DFT results

Ti8PtSn2 (C2/m) was studied in r2SCAN meta-GGA, where its Sn 5p orbital occupancy per atom equals 3.3 and its occupied Sn 5p band centre relative to EF equals -3.16 eV. Within r²SCAN+rVV10, Cs6Au2H3Cl (C2/m) is found to have an effective mass of electrons of 0.62 mₑ. ZnKCsCl₄ (No. 11) was studied in r²SCAN+rVV10 shifted to the HSE06 gap, where its direct absorption edge (α = 1 μm⁻¹) equals 6.16 eV, its theoretical offset of the absorption onset above the band gap equals 0.09 eV, its direct absorption edge (α = 10 μm⁻¹) equals 6.87 eV, its α_dir(589 nm) equals 0.00 per μm and its maximum theoretical PV efficiency for a 0.5-micrometer-thick absorber (direct absorption only) equals 0.0 %. Within r2SCAN meta-GGA, In₆Ni₃La (No. 59) is found to have a La 5d contribution to N(EF) in states per eV per La atom of 0.64, a La 4f contribution to N(EF) in states per eV per La atom of 0.092, a Ni 3d contribution to N(EF) in states per eV per Ni atom of 0.48, an In 5s contribution to N(EF) in states per eV per In atom of 0.051 and an In 5p contribution to N(EF) in states per eV per In atom of 0.25. Sn₃ScAg₂Se₆ (No. 12) was studied in r2SCAN meta-GGA, where its E_f equals -0.6 eV atom⁻¹. Ag₅LuF₈ (No. 82) was studied in r2SCAN meta-GGA, where its Bader volume averaged over Ag sites equals 16.8 Å3, its Bader volume averaged over Lu sites equals 10.9 Å3 and its Bader volume averaged over F sites equals 11.6 Å3. YCu4Si2 (Cmmm) was studied in r2SCAN meta-GGA, where its intensity reflection coefficient at 450 nm equals 45 %, its intensity reflection coefficient at 550 nm equals 45 %, its intensity reflection coefficient at 633 nm equals 53 % and its intensity reflection coefficient at 650 nm equals 54 %. Ti₂Cu₂La₂Ra₂O₁₁ (No. 123) was studied in HSE06 hybrid DFT, where its theoretical lowest direct bandgap equals 3.04 eV and its theoretical E_gap with SO coupling equals 2.54 eV. GaZnAuSc (No. 216) was studied in r2SCAN meta-GGA, where its CIELAB lightness equals 81, its CIELAB a* equals 4, its CIELAB b* equals 0.00 and its C* value in CIELAB color space equals 4. Y2Rh2Al (C2/c) was studied in r2SCAN meta-GGA, where its ρλ product along the least favorable axis equals 45.6 ×10⁻¹⁶ Ω m². Within HSE06 hybrid DFT, Ta₃RuSe₈ (No. 44) is found to have a theoretical Eg of 0.0 eV. Within r2SCAN meta-GGA, Al₂Mg₂Tm₃ (No. 65) is found to have an absorption cross section per unit volume of a small sphere in water from 400 to 700 nm of 20 μm²/μm³ and an absorption cross section per unit volume of a small sphere in water from 700 to 1350 nm of 5.6 μm²/μm³.